According to ωB97M-V//ωB97X-D3(BJ), the gas-phase dissociation RhCl2⁻ → RhCl⁻ + Cl (remark: not checked against measurements; spin-contaminated) has a dissociation energy D_0 of 4.93 eV.
At the ωB97M-V//ωB97X-D3(BJ) level, the gas-phase dissociation Al(EtCp)Me2⁻ (rearranged) → Al(EtCp)Me⁻ (rearranged) + CH3 (remark: not checked against measurements; the ion is at best metastable) shows a dissociation energy D_0 of 2.10 eV.